{"formula": "GaAs (F-43m) with S on 3.7% of the As sites (8.1×10²⁰ cm⁻³)", "case": "periodic array of neutral dopants, at the undoped r2SCAN lattice, no spin-orbit coupling", "xc": "LAK on r2SCAN geometries", "remark": "not checked against measurements; the Fermi level is uncertain; the sampled k-points may miss some valleys", "Fermi level relative to the conduction band minimum [eV]": 0.805}
{"formula": "La2B3Cl", "sg": "P-6m2", "case": "r2SCAN structure", "xc": "LAK + Boltzmann transport with a constant mean free path", "remark": "the same calculation in r2SCAN missed its lab check; the mean Hall coefficient's sign depends on the scattering that is assumed", "ordinary Hall effect (OHE) coefficient in a weak a-axis magnetic field at 295 K (negative for electrons) [×10⁻¹⁰ m³/C]": -1.20, "ordinary Hall coefficient R_0 in the low-field limit (T = 295 K, H ∥ c, negative for electrons) [×10⁻¹⁰ m³/C]": -4.85, "low-field ordinary Hall constant at 295 K, averaged over field directions (positive if hole-like) [×10⁻¹⁰ m³/C]": -2.42}
{"formula": "gas-phase reaction SnH3(iPr) → SnH3 + iPr", "xc": "CCSD(T)//PBE0-D3(BJ)", "bond-breaking enthalpy at 298 K [kJ/mol]": 260.4}
{"formula": "gaseous Ru(allyl)Br(CO)3⁺", "case": "doublet, cation of: (allyl)bromotricarbonylruthenium", "xc": "ωB97X-D3(BJ)", "Hirshfeld spin population on the allyl ligand": 0.11, "Hirshfeld N_α − N_β for the Br atom": 0.36, "lowest integrated Hirshfeld spin density on a single carbonyl ligand": 0.00, "highest Hirshfeld spin population among the CO ligands": 0.05}
{"formula": "zinc-blende ZnSe", "sg": "F-43m", "case": "interstitial Co", "xc": "HSE06", "remark": "a lower state may be missing; this method missed its lab check on levels", "no-phonon line energy for electron trapping by the defect in charge state +2 [eV]": 1.93, "reorganization energy for electron capture by the q = +2 defect [eV]": 0.62, "luminescence band maximum for radiative capture of an electron by the defect with charge +2 [eV]": 1.31, "emission bandwidth at room temperature for electron capture by a center of charge +2 [eV]": 0.43}
{"formula": "Sb in place of one Ni atom 0.7 Å below the Si-terminated NiSi2(111) surface", "case": "Sb relaxes off the site", "xc": "RPBE on rescaled rev-vdW-DF2 geometries", "remark": "the same calculation in rev-vdW-DF2 missed its lab check on pure metals; reference state: metastable, as a structure with a displaced host atom lies lower", "impurity segregation energy, E(this site) − E(same site type 3.8 Å deep) [eV]": -3.84}
{"formula": "(001)-oriented Si with an otherwise Cl-saturated 2×1 surface reconstruction", "case": "reaction Si(SiH3)4(g) → Si(SiH3)3* + SiH3* (dissociative adsorption) at the two atoms of one dimer (bare Si and bare Si), 2.36 nm² cell", "xc": "transition-state theory on HSE06-D3(BJ)//r2SCAN+rVV10", "remark": "r2SCAN+rVV10 missed its lab check on barriers", "log10 k for the surface reaction of the adsorbed reactant (k in s⁻¹, 400 °C)": 4.9, "log10 k for the surface reaction of the adsorbed reactant (k in s⁻¹, 600 °C)": 6.8, "log10 k for the surface reaction of the adsorbed reactant (k in s⁻¹, 800 °C)": 8.1, "log10 k for the surface reaction of the adsorbed reactant (k in s⁻¹, 1000 °C)": 8.9}
{"formula": "cobalt disilicide", "sg": "Fm-3m", "case": "Al_i defect", "xc": "r2SCAN + defect scattering theory", "remark": "not checked against measurements; may not be converged with the cell's size", "Δρ_0/c in the dilute limit [μΩ cm per at.%]": 2.21}
{"formula": "B2H6 adsorbed on hydroxylated anatase TiO2(001), with 4.7 terminal OH per nm²", "case": "coverage 0.78 per nm², intact", "xc": "r2SCAN+rVV10", "remark": "not checked against measurements; the real surface's reconstruction is left out", "adsorption energy E_ads (negative = exothermic) [eV]": -0.31}
{"formula": "the reaction CCC(C)CCHCO* → CHCC(C)CC* + CO* on Ru(10-11)", "xc": "RPBE//rev-vdW-DF2", "forward barrier E_a,fwd, referenced to the adsorbed reactant [eV]": 0.26}
{"formula": "Ru atom dissolved interstitially in amorphous LaAlO3", "case": "charge +3, Fermi level at mid-gap, mean over cells' lowest sites", "xc": "DD-PBE0 on r2SCAN geometries", "remark": "not checked against measurements; a learned potential made the glass", "incorporation energy relative to an isolated Ru atom [eV]": -2.93}
{"formula": "gas-phase dissociation NtBu → tBu + N", "case": "parent molecule: tert-butylnitrene", "xc": "ωB97M-V//ωB97X-D3(BJ)", "remark": "not checked against measurements", "bond dissociation energy at 0 K [eV]": 3.11}
{"formula": "filled skutterudite LaRu4P12", "case": "r2SCAN structure", "xc": "r2SCAN + spin-orbit coupling + Boltzmann transport with a constant mean free path", "remark": "the same calculation in r2SCAN missed its lab check", "apparent carrier conc. n_Hall at 295 K (from magnitude of avg. R_H) [×10²² cm⁻³]": 3.66, "Hall mobility per nm of mean free path at 295 K [cm2/V·s]": 0.337}
{"formula": "freestanding (001)-oriented tetragonal ZrO2 (P42/nmc) thin film with a thickness of 8 cation layers", "case": "indexed on a 3.6 × 3.6 × 5.2 Å cell, with 2 H2O taken up on each face per 26 Å² cell", "xc": "one-shot HSE06 on r2SCAN+rVV10 orbitals and geometries", "remark": "the same calculation in r2SCAN+rVV10 missed its lab check; it may have no barrier to the lower form; only metastable", "γ_surf (mean of both faces, relative to the crystal and free H2O at 0 K) [J/m²]": 0.29, "adsorption energy per H2O relative to the bare film (negative if favorable) [eV]": -0.794}
{"formula": "HBr on a fluorinated bixbyite In2O3(111) slab with 3.4 F in bridging sites per nm²", "case": "coverage 0.56 per nm², intact", "xc": "rev-vdW-DF2//r2SCAN+rVV10", "remark": "not checked against measurements; at best metastable, as a reacted form is lower in r2SCAN+rVV10", "adsorption energy E_ads (negative = exothermic) [eV]": -0.43}
{"formula": "2H-aluminum nitride", "case": "Fe_Al defect, charge +1, 4 unpaired electrons", "xc": "PBEsol", "remark": "the force constants are rough; sensitive to a small gap between the defect's levels", "bond-stretching force constant k between Fe and its nearest N neighbor [eV/Å²]": 10.2, "k_stretch(Fe–N) for the 2nd–4th closest N atoms to Fe [eV/Å²]": 8.1}